Computed values

Crystal & Space group & Method & D$_{calc}$ [g/cm3] & Decomposition energy ΔE$_{d}$ (compound minus competing phases) [meV per atom] & Cohesion energy [eV/atom] \\
\hline
BiCmBr$_{6}$ & R3 & r2SCAN+rVV10 & 5.47 & 25 & 3.36 \\